First-principles data

Task: estimate the r2SCAN result for Ta4GaC3 [P63/mmc].
Answer: lattice constant a 3.137 Å and lattice constant c 23.81 Å

Task: estimate the r2SCAN result for the (11-20) surface of Rb2YScS4 [P-3m1] (9.8 Å film).
Answer: ionization potential 4.38 eV

Task: estimate the r2SCAN+SOC result for the (110) Zn<sub>3</sub>La<sub>2</sub>Ba surface [#123] (slab thickness = 10.7 Å) (remark: doubtful).
Answer: density of states within about 0.2 eV of the Fermi level 0.781 states/eV per atom

Q: What does PBEsol give for a Mn-for-Fe substitution (10-fold site) in Fe<sub>6</sub>B<sub>2</sub>Si [#71] (1 of 24 replaced) (remark: doubtful: the cells may be in different spin or electronic states, so their differences needn't come from the stated change)?
A: The density of states within about 0.4 eV of the Fermi level is 1.018 states/eV per atom, the spin polarisation near the Fermi level is -6.52 %, the net spin moment of the cell is 27.33 μB and the largest spin moment on one atom is 1.797 μB.

Task: estimate the vdW-DF2 result for a Pt-for-Ru substitution in RhRu<sub>3</sub> [#194] (1 of 18 replaced) (remark: doubtful: it includes the strain energy of another functional's geometry).
Answer: substitution energy 0.16 eV

Task: estimate the HSE06 result for neutral Ge on the Se site in CdTl<sub>2</sub>GeSe<sub>4</sub> [#121] (32-site supercell).
Answer: calculated gap between filled and empty levels 0.424 eV

Task: estimate the PET-OMat-S (machine-learned potential) result for the neutral Sc vacancy in L12 scandium trialuminide [#221] (32-atom cell, Sc-rich growth conditions).
Answer: defect formation energy 2.41 eV

Q: What does MACE-MPA-0 (machine-learned potential) give for MnCo6P4 [P-6m2]?
A: The energy of formation is -0.60 eV per atom.